DFT results

According to SevenNet-l3i5 (machine-learned potential), the neutral Al_In defect (site 3 of 4) in In₄AlAsP₄ (Cm, #8) (pure-element reservoirs, 30-atom supercell) has a defect formation energy of -0.84 eV.

At the PET-OMat-S (machine-learned potential) level, In₂Sc₃AlN₆ (Cm, #8) shows an elastic Debye temperature of 649.3 K.

According to PET-MAD-S 1.6 (machine-learned potential), a (101̄0) slab of Ga₃PAs₂ (P6₃mc, #186) (3.4 Å thick film) has a surface energy of 0.51 J/m2.

At the DFT (LDA) level, a (101̄0) slab of RbC₈ (rubidium graphite) (P6/mmm, #191) (17.1 Å thick film) shows a mean distance to the nearest neighbour of 1.588 Å, a distance between the film's outermost nuclei of 17.83 Å and a shortest distance between two atoms of 1.417 Å.

According to PET-MAD-S 1.6 (machine-learned potential), WGe₂ (tungsten digermanide) (I4/mmm, #139) has an energy of formation of 0.13 eV/atom.

According to DFT (LDA), a 2D slab of Pt₄SSe₇ (Pm, #6) (2-layer stack) (remark: doubtful) has an electron affinity of 5.01 eV.

At the DFT-PBE level, the Cr_V defect in C15 ZrV₂ (1-in-16 replacement) shows a density of states within about 0.4 eV of the Fermi level of 1.726 states/eV per atom.

According to vdW-DF-cx, Sc₃Al₂InN₆ (Cm, #8) (remark: doubtful: it includes the strain energy of another functional's geometry) has an energy of mixing from ScInN2 and ScAlN2 in the C2/m structure of 25.77 meV/atom.

According to EAM (force field), a (1 0 0) slab of WMo₅ (C2/m, #12) (3.8 Å thick film) has a surface energy of 2.59 J/m2.

At the DFT (LDA) level, C substituting for P (site 6 of 7) in Zr2Co6Cu6P7 (Pm) (14.3% C) shows a density of states within about 0.4 eV of the Fermi level of 0.542 states/eV per atom, a net spin moment of the cell of 0.000 μB and a largest spin moment on one atom of 0.000 μB.

According to DFT-r2SCAN, PtTe (R-3m) has a density of states within about 0.2 eV of the Fermi level of 0.440 states/eV per atom and a mean Fermi velocity of 8.418 10⁵ m/s.

According to DFT (LDA), the neutral V_S defect (site 7 of 7) in Ta₃NbS₇Se (P3m1, #156) (pure-element reservoirs, 36-atom supercell) (remark: doubtful: it includes the strain energy of another functional's geometry) has a defect formation energy of 2.81 eV.

At the DFT-PBE level, a 2D slab of VOCl (vanadium oxymonochloride) shows a density of states within about 0.4 eV of the Fermi level of 0.729 states/eV per atom, a spin polarisation near the Fermi level of 99.98 % and a largest spin moment on one atom of 1.507 μB.

According to SevenNet-0 (machine-learned potential), PtNiSi₂ (Pmc2₁, #26) has a volume of 13.7 Å³/atom.

According to PBE+D3, InGaBi2 (P3m1) (remark: doubtful) has a density of states within about 0.2 eV of the Fermi level of 0.093 states/eV per atom.

At the DFT-PBEsol level, a (101̄0) slab of MoCrC₂ (P3̄m1, #164) (7.3 Å thick film) (remark: doubtful) shows a work function of 4.69 eV.

At the DFT-PBE level, the neutral Fᵢ defect in AlGaF₆ (R3̄, #148) (32 atoms/cell) shows a largest shift of a host atom of 0.197 Å.

According to AM05, a (0 0 1) slab of fcc iridium (5.8 Å thick film) has a density of states within about 0.2 eV of the Fermi level of 1.236 states/eV per atom.

According to DFT-PBEsol, a (112̄0) slab of TiNbC (P3m1, #156) (7.6 Å thick film) has a mean distance to the nearest neighbour of 2.064 Å, a distance between the film's outermost nuclei of 6.026 Å and a shortest distance between two atoms of 2.012 Å.

As measured, the (001) surface of Cu (Fm-3m) has a work function of 4.6 eV (single crystal, (001) face). According to DFT-r2SCAN, the (001) surface of Cu (Fm-3m) (7.1 Å film) has a work function of 4.58 eV.

At the DFT (LDA) level, a 2D slab of Ti₄S₂Te₅Se (remark: doubtful) shows an electron affinity of 4.98 eV.

At the PBE+D3(BJ) level, the (11-20) surface of In2BAs3 (P3m1) (8.1 Å film) shows an electron affinity of 4.11 eV.

At the DFT-PBE level, the (11-20) surface of MgHgO2 (P3m1) (8.4 Å film) shows a computed smallest direct gap of 1.035 eV.

At the HSE06@PBE level, In3AlO6 (R3) shows a computed widest gap near the Fermi level of 3.109 eV and a computed gap between filled and empty levels of 3.109 eV.